orthorhombic Mg2S2Se3Zn3 (Imm2), +2% biaxial strain in the (010) plane by hybrid DFT (HSE06) => calculated E_gap 2.74 eV
cyclododecasulfur (elemental sulfur), +0.8% biaxial strain in the (010) plane by HSE06+D3(BJ) => calculated E_gap 3.22 eV; vs observed: unstrained S (native sulfur, Fddd): band gap 2.6 eV (approximate)
orthorhombic Hf2O8TiV (C222), +2% biaxial strain in the (100) plane, other dimensions held by hybrid DFT (HSE06) (remark: doubtful) => calculated E_gap 1.93 eV
HfN (P63/mmc) by r²SCAN+rVV10 => calculated E_gap 0.00 eV; vs observed: HfN (Fm-3m): band gap 0 eV (a metal, no gap)
monoclinic C5H5Cl3Ti (P21/m), at 1.5 GPa by r²SCANh => calculated E_gap 3.59 eV
monoclinic C18H8O4 (P21/c) by rVV10 => calculated E_gap 2.40 eV
tetragonal CaHgSr4 (P4/mmm) by hybrid DFT (HSE06) => calculated E_gap 0.00 eV
triclinic zinc tungsten oxide (P-1) by DFT (PBEsol) (remark: doubtful: it relaxed to a cell whose proportions differ from the given one's by over 8%) => calculated E_gap 2.79 eV
triclinic C17H22B10 (P-1), at 4 GPa by r²SCAN+D3(BJ) => calculated E_gap 1.80 eV
tetragonal Cr5Re2 (I4/mmm) by DFT (r2SCAN) => calculated E_gap 0.00 eV
rhombohedral CS14 (R-3m), at 0.5 GPa by DFT (LDA) => calculated E_gap 2.36 eV
Ti3Sn (Cmcm), -4.5% biaxial strain in the (001) plane by hybrid DFT (HSE06) => calculated E_gap 0.00 eV